Compound, Symmetry, Case, experiment, Method, Result
SnGe₂Se₆, C2/m, -, -, LDA, density of electronic states g(E) within roughly 0.2 eV on either side of the Fermi level 0.415 states/eV per atom
LaSi₂Al₂, I4/mmm, -, -, HSE06, density of electronic states g(E) within roughly 0.2 eV on either side of the Fermi level 0.438 states/eV per atom
Fe3Al, Fm-3m, "+3.6% biaxial strain in the (111) plane, other dimensions held", "unstrained Fe3Al (D03, Fm-3m): ordered moment = 1.46 μB (for Fe, 298 K, A site, neutron diffraction)", r2SCAN+SOC, density of electronic states g(E) within roughly 0.2 eV on either side of the Fermi level 0.784 states/eV per atom; largest atomic spin magnetic moment 2.733 μ_B; maximum absolute local orbital moment 0.072 μ_B
WAs₂, C2/m, ε_biax = +1% in the (001) plane, -, optB86b-vdW, density of electronic states g(E) within roughly 0.2 eV on either side of the Fermi level 0.417 states/eV per atom
HfZn, P4/mmm, in the unit cell of TiZn, -, WC, density of electronic states g(E) within roughly 0.2 eV on either side of the Fermi level 0.691 states/eV per atom; avg. Fermi velocity vF 5.509 10⁵ m/s; ħω_p (directional average) 7.056 eV; in-plane Drude plasma frequency 7.819 eV; c-axis Drude plasma frequency 5.207 eV; ρ0λ averaged over transport directions 6.580 10⁻¹⁶ Ω m²
CuAg₄Sn, C2/m, -, -, LDA, density of electronic states g(E) within roughly 0.2 eV on either side of the Fermi level 0.275 states/eV per atom
Ta₅V, P4/mmm, -, -, rev-vdW-DF2, density of electronic states g(E) within roughly 0.2 eV on either side of the Fermi level 1.465 states/eV per atom
YGeBi, Cmcm, -, -, r²SCAN, density of electronic states g(E) within roughly 0.2 eV on either side of the Fermi level 0.323 states/eV per atom
PdSi₂, Fm3̄m, in the unit cell of NiSi₂, -, HSE12+SOC, density of electronic states g(E) within roughly 0.2 eV on either side of the Fermi level 0.194 states/eV per atom; avg. Fermi velocity vF 7.413 10⁵ m/s
CaCo₂SiSb, I4mm, -, -, r²SCAN, density of electronic states g(E) within roughly 0.2 eV on either side of the Fermi level 0.538 states/eV per atom
LaCa₄Mg, P4/mmm, in the unit cell of SrCa₄Mg, -, r²SCAN, "density of electronic states g(E) within roughly 0.2 eV on either side of the Fermi level 1.512 states/eV per atom; ħω_p (directional average) 2.978 eV; in-plane Drude plasma frequency 3.401 eV; c-axis Drude plasma frequency 1.866 eV; ρ0λ averaged over transport directions 20.72 10⁻¹⁶ Ω m²; bulk resistivity × MFP, basal plane 16.34 10⁻¹⁶ Ω m²"
CuSc₂ZrO, P4/mmm, -, -, mBEEF, density of electronic states g(E) within roughly 0.2 eV on either side of the Fermi level 0.514 states/eV per atom